DFT results

Cd1 Pt2 Ru1 (P4/mmm, #123) | LDA | density of electronic states g(E) within roughly 0.2 eV on either side of the Fermi level 0.964 states/eV per atom | average Fermi velocity 3.285 10⁵ m/s
As1 Mg5 P7 (Cm, #8) | evGW0@r2SCAN | calculated E_gap 1.20 eV
Ge4 Si3 Ta1 (Pm, #6) | PET-OMat-S (machine-learned potential) | cell volume per atom 23.3 Å³ per atom
Ga2CS (P-4m2) | PET-OMAD-S+D3(BJ) (machine-learned potential) | lowest zone-center optical phonon frequency (negative if imaginary) 142.0 cm⁻¹ | average κ_L at 300 K 49.74 W/(m·K) | 300 K lattice thermal conductivity (LTC) transverse to the c axis 57.97 W/(m·K) | κ_ph ∥ c at 300 K 33.27 W/(m·K) | mean κ_lat of the monoisotopic crystal at T = 300 K 52.31 W/(m·K)
S3 Sc2 (C2/m, #12) | HSE06 | calculated E_gap 1.92 eV; vs lab value: S3 Sc2 (Fddd): band gap = 2.8 eV
Y2C electride (R-3m), -1.6% biaxial strain in the (0001) plane | HSE12s | lowest zone-center optical phonon frequency (negative if imaginary) 134.9 cm⁻¹
Co1 Ni4 Pd1 (P3m1, #156), +1.2% strain applied along the [11-20] axis | r2SCAN | density of electronic states g(E) within roughly 0.2 eV on either side of the Fermi level 1.145 states/eV per atom | electron spin polarization in an energy window around E_F -73.10 % | highest spin magnetic moment among all atomic sites 2.022 μ_B | total energy per atom referenced to zero strain 1.238 meV per atom | uniaxial stress (tension positive) 2.824 GPa
chalcopyrite MgGeP2, +0.8% strain applied along the [001] axis | r2SCAN+D3(BJ) | lowest zone-center optical phonon frequency (negative if imaginary) 112.3 cm⁻¹ | direction-averaged optical dielectric constant 8.348 | zero-frequency electronic refractive index (directional average) 2.889
Al2 Ga3 N6 Sc1 (P-4m2, #115) | WC | cell volume per atom 11.8 Å³ per atom
As1 Ba1 Mg2 Sb1 (P3m1, #156) | vdW-DF | formation energy from the elements -0.97 eV atom⁻¹
elpasolite-type Cs2NaAlF6 | HSE06 | calculated E_gap 9.01 eV
Cd1 S3 Te2 Zn4 (R3m, #160), +1.5% biaxial (11-20) strain at constant perpendicular cell length | PET-OMAD-S (machine-learned potential) | total energy per atom referenced to zero strain 4.433 meV per atom | mean in-plane stress σ_∥ (positive = tensile) 1.939 GPa